Computed values

compound & system & functional & remark & shift with doping of the lowest-lying state of the split conduction band minimum (CBM) [eV] & spectral weight of the lowest level of the split conduction band edge [%] & ΔE of the second-lowest split CBM level (doped minus undoped) [eV] & spectral weight of the first excited sublevel of the split conduction band minimum (CBM) [%] \\
\hline
2H-MoTe2 (P63/mmc) with Ru on 4.17% of the Mo sites (5.4×10²⁰ cm⁻³) & bulk layered crystal, periodic array of neutral dopants, at the undoped r2SCAN+rVV10 lattice, site symmetry mm2, no spin-orbit coupling & r²SCAN on r²SCAN+rVV10 geometries & not checked against measurements; another form is close in energy, and other methods may prefer it & 0.001 & 70 & 0.180 & 14 \\
bulk GaSb (F-43m) in which 1.56% of the gallium sites are occupied by germanium (impurity density 2.7×10²⁰ cm⁻³) & ordered doping with neutral centers, lattice parameters constrained to undoped r2SCAN+rVV10 values, excluding spin-orbit coupling & TASK on r²SCAN geometries & not checked against measurements; the conduction band edge is ill-defined & -0.244 & 40 & 0.050 & 56 \\